ordered CuTe0.5Se1.5 [Cc] / hybrid DFT (HSE06) / calculated smallest direct gap 1.745 eV
lanthanum bismuth oxide LaBiO3 [P21/c], (010) slab, 12.7 Å thick / DFT-PBEsol (remark: doubtful: the cells may differ in a second way, such as a distortion that only some of them made, so their differences needn't come from the stated change) / calculated smallest direct gap 2.436 eV
ZrLaSbO6 [P312], (11-20) slab, 8.1 Å thick / DFT-PBEsol / calculated smallest direct gap 2.556 eV
KBr3 [P-1], (110) surface, 10.9 Å film / HSE12 / calculated smallest direct gap 3.090 eV
HgSbP [P3m1], (11-20) surface, 9.6 Å film / N12-SX / calculated smallest direct gap 0.524 eV
lanthanum vanadium oxide LaVO4 [I41/a], (001) slab, 14.8 Å thick / SCAN+rVV10 / calculated smallest direct gap 3.437 eV
calcium magnesium germanide CaMgGe [Pnma] / HSE03+SOC / calculated smallest direct gap 0.245 eV
ordered In0.4Al0.6P [C2], (100) slab, 17.8 Å thick / PBEsol+D3(BJ) / calculated smallest direct gap 1.295 eV
ordered ZrS1.5Se0.5 [Pmn21], free-standing 2D crystal, 4-layer-thick film / HSE06+D3 / calculated smallest direct gap 1.492 eV
ordered Cd0.8Zn0.2S0.2Se0.8 [R3m], (11-20) slab, 6.3 Å thick / DFT (LDA) / calculated smallest direct gap 1.494 eV
LuTeH [P-6m2] / hybrid DFT (HSE06) / calculated smallest direct gap 2.255 eV / hole mass (harmonic mean over directions) 0.188 m_e
cadmium zinc oxide CdZn2O3 [I-4m2], (100) slab, 5.0 Å thick / r2SCAN+D4 / calculated smallest direct gap 1.118 eV
AlTlPo2 [I4/mcm], (101) slab, 10.7 Å thick / DFT (r2SCAN) / calculated smallest direct gap 1.367 eV
MgCN2 [I-42d], (110) slab, 15.8 Å thick / hybrid DFT (HSE06) (remark: doubtful: the cells may differ in a second way, such as a distortion that only some of them made, so their differences needn't come from the stated change) / calculated smallest direct gap 5.377 eV
lithium beryllium nitride LiBeN [P21/c] / HISS / calculated smallest direct gap 4.849 eV
rubidium antimonide RbSb [P212121] / HISS / calculated smallest direct gap 1.230 eV [expt.: band gap 0.88 eV]
Pb2AgClBr4 [C2/m], (100) slab, 11.9 Å thick / HSE12 / calculated smallest direct gap 3.453 eV
cadmium tin telluride CdSn3Te4 [P4/mmm], (110) slab, 6.2 Å thick / HISS (remark: doubtful) / calculated smallest direct gap 0.836 eV [expt.: CdSn3Te4 (rock salt, Fm-3m): optical gap 0.8 eV (film, direct, optical transmittance)]
zinc hafnium nitride ZnHfN2 [I-42d], (110) slab, 8.3 Å thick / hybrid DFT (HSE06) / calculated smallest direct gap 2.328 eV
InAlSe2 [P-1], (100) surface, 4.9 Å film / hybrid DFT (HSE06) / calculated smallest direct gap 2.027 eV
Na2CdSiSe4 [I-42m], (001) surface, 9.9 Å film / vdW-DF3-opt2 (remark: doubtful: the gap is so narrow that the bands may be crossed or inverted) / calculated smallest direct gap 0.024 eV
Sr2Sc2O5 [C2/m] / HISS / calculated smallest direct gap 6.038 eV
Sr2OTe [Cmcm] / hybrid DFT (HSE06) / calculated smallest direct gap 2.292 eV
potassium indium sulfide KInS [Cmcm], (001) slab, 12.0 Å thick / HISS / calculated smallest direct gap 1.470 eV